DFT results

Compound  System  Theory  Remark  Core-level W 4f7/2 binding energy (from the Fermi level, calibrated to one measured line) [eV]  Core-level W 4f7/2 binding-energy shift (relative to the substrate's own line) [eV]
clean W(110)  surface W atom (bonded to 10 W, and to N and Hf of the adsorbate; 0.1 Å above the adsorbate-free surface's top heavy atom) beside the adsorbed product of the step Hf(NMe2)4 → Hf(NMe2)3* + NMe2*, adsorbate coverage of 0.88 per nm²  PBEsol ΔSCF on r2SCAN+rVV10 geometries  its lab check passed, but had no case like this; the product may have lower forms  31.33  -0.06